r2SCAN+SOC run on PdPtRhZr (Pmmm) finished: DOS within ~0.2 eV of EF = 0.743 states/eV per atom, ⟨vF⟩ = 3.350 10⁵ m/s
HSE06 run on AuBaZn2 (R3m) finished: DOS within ~0.2 eV of EF = 0.421 states/eV per atom, ⟨vF⟩ = 7.282 10⁵ m/s
PBEsol run on HfZr3Ni2 (P4mm) (remark: without LO-TO splitting) finished: maximum zone-center phonon frequency (no LO-TO splitting) = 222 cm^-1
PBEsol run on AsPSc2Se6Te2 (P1) finished: bulk modulus K = 19 GPa
PET-OMat-S (machine-learned potential) run on Ag3MgPd2 (P6/mmm) finished: bulk modulus K = 90 GPa
r2SCAN run on MnNiSrZn (R3m) finished: lowest zone-centre optic mode frequency (negative when imaginary) = 66.11 cm^-1
r2SCAN+D3(BJ) run on HfS6TiZr (Cm), uniaxial [010] strain of +1.2% finished: lowest zone-centre optic mode frequency (negative when imaginary) = 33.83 cm^-1
PBEsol run on At3Ca5P3Sr (Cm), at 6 gigapascals finished: average volume per atom = 26.8 Å^3/atom
MACE-MPA-0 (machine-learned potential) run on ordered Ta0.5Nb0.5WMo4 (P-1), +1.2% isotropic strain within the (100) plane finished: E_strain = 6.378 meV/atom, half-trace of the in-plane stress tensor (compression negative) = 5.170 GPa
HSE06 run on anticotunnite Li2O, +1.6% [100] uniaxial strain, lateral dimensions fixed finished: theoretical bandgap = 7.42 eV; vs observed: unstrained Li2O (Fm-3m): band gap 8.0 eV (single crystal)
TASK run on B2Co2Ta (I4/mmm) finished: DOS within ~0.2 eV of EF = 0.470 states/eV per atom
evGW0@r2SCAN run on SOD-MgO finished: theoretical bandgap = 5.62 eV; vs observed: MgO (Fm-3m): band gap 7.6 eV
r2SCAN+SOC run on AgRu (Pm-3m) finished: average volume per atom = 15.3 Å^3/atom
PET-OMAD-S (machine-learned potential) run on AlRbSi (P63/mmc) finished: G_VRH = 24.67 GPa, Young's modulus (Voigt–Reuss–Hill average) = 58.51 GPa, single-crystal elastic constant C11 = 100.3 GPa, single-crystal elastic constant C12 = 28.13 GPa, single-crystal elastic constant C13 = 6.04 GPa, single-crystal elastic constant C33 = 37.97 GPa
r2SCAN run on InNO2Zn2 (Cmc21) finished: lowest zone-centre optic mode frequency (negative when imaginary) = 89.33 cm^-1
r2SCAN run on B2CIr2La (I4/mmm) finished: lowest zone-centre optic mode frequency (negative when imaginary) = 100.6 cm^-1